Simulation summary

formula & space group & case & method & remark & highest zone-center phonon frequency [cm-1] \\
\hline
CrV₁₁ & Cmmm, no. 65 & - & PET-OMat-S (machine-learned potential) & without LO-TO splitting & 271 \\
RuCa₃O₆ & C2/m, no. 12 & - & MACE-MPA-0 (machine-learned potential) & without LO-TO splitting & 691 \\
CdGe₃Se₂Te₂ & R3m, no. 160 & - & SevenNet-0 (machine-learned potential) & without LO-TO splitting & 174 \\
Zn₃Sc₂Hf & P4/mmm, no. 123 & - & HSE06 & without LO-TO splitting & 216 \\
Ba3SrCo2O9 & P-3m1 & - & PET-OMat-S (machine-learned potential) & without LO-TO splitting & 656 \\
ZnRh₅Ni₄ & P4/mmm, no. 123 & - & MACE-MPA-0 (machine-learned potential) & without LO-TO splitting & 206 \\
Au₃YB₂ & P6/mmm, no. 191 & - & SevenNet-0 (machine-learned potential) & without LO-TO splitting & 443 \\
ordered In₀.₅Al₀.₅P₀.₅As₀.₅ & Pmm2, no. 25 & - & PBEsol & without LO-TO splitting & 399 \\
Ru₄MoV₅ & P4/mmm, no. 123 & - & PBEsol & without LO-TO splitting & 302 \\
GaLi₅Mn₂ & Pbam, no. 55 & - & PET-OMat-S (machine-learned potential) & without LO-TO splitting & 392 \\
In₆AuNiPd₄ & I4/mmm, no. 139 & - & PBEsol & without LO-TO splitting & 170 \\
Y₃Sb₂Bi & P3̄m1, no. 164 & - & PET-OMat-S (machine-learned potential) & without LO-TO splitting & 167 \\
Cu₅FCl₄ & I4/mmm, no. 139 & - & GFN1-xTB (tight binding) & without LO-TO splitting & 286 \\
ordered TiNBr₀.₅I₀.₅ & Pmm2, no. 25 & - & PET-OMAD-S+D3(BJ) (machine-learned potential) & without LO-TO splitting & 631 \\
Pd2Cu5 & C2/c & - & SevenNet-l3i5 (machine-learned potential) & without LO-TO splitting & 239 \\
Cd₂Sr₃P₄ & C2/m, no. 12 & - & LDA & without LO-TO splitting & 397 \\
CuZn₅ & P4/mmm, no. 123 & - & MACE-MPA-0 (machine-learned potential) & without LO-TO splitting & 164 \\
InCd₂AgSe₄ & I4̄2m, no. 121 & - & AM05 & without LO-TO splitting & 205 \\
AlYN₂ & C2/m, no. 12 & - & PBEsol & without LO-TO splitting & 696 \\
MgLaCo2Sb2 & P-3m1 & - & PET-OMat-S (machine-learned potential) & without LO-TO splitting & 289 \\
C₄Cl₃CoO₄Pb & R3, no. 146 & - & HSE06+D3 & without LO-TO splitting & 2235 \\
Al₉Ag₂Cu₄ & P1̄, no. 2 & - & EAM (force field) & without LO-TO splitting & 289 \\
hcp nickel & - & -3% biaxial strain in the (10-10) plane, other dimensions held & r²SCAN & without LO-TO splitting & 332 \\
AgGdOSe & P4/nmm, no. 129 & - & SevenNet-l3i5 (machine-learned potential) & without LO-TO splitting & 457 \\
ordered WAl₀.₅In₀.₅S₄ & Cm, no. 8 & - & PET-OMAD-S (machine-learned potential) & without LO-TO splitting & 429 \\
PtCoIrTi & F4̄3m, no. 216 & - & MACE-MPA-0 (machine-learned potential) & without LO-TO splitting & 158 \\
C₁₀H₂Cl₂O₂S₂ & P2₁/c, no. 14 & at 4 GPa & rVV10 & without LO-TO splitting & 3211 \\
GaCoRuNb & F4̄3m, no. 216 & - & PBEsol & without LO-TO splitting & 209 \\
FeCo3Ge & Cmcm & - & SevenNet-l3i5 (machine-learned potential) & without LO-TO splitting & 301 \\
W₈Ta₂Zr & C2/m, no. 12 & - & PBEsol & without LO-TO splitting & 253 \\
ordered MgGe₀.₅Si₀.₅O₃ & Cc, no. 9 & - & MACE-MPA-0 (machine-learned potential) & without LO-TO splitting & 985 \\
Rh₅IrCe₂B₂ & I4/mmm, no. 139 & - & MACE-MPA-0 (machine-learned potential) & without LO-TO splitting & 593 \\